DFT results

When monoclinic InGa2Se3 (C2/m, no. 12) is calculated with HSE06+D3(BJ), the calculated lowest direct band-gap energy E_dir is 1.873 eV.

We ran mBJ on Pb3O4 (P42/mbc) (-3.6% uniaxial strain along [110]) and found that its calculated lowest direct band-gap energy E_dir is 1.867 eV.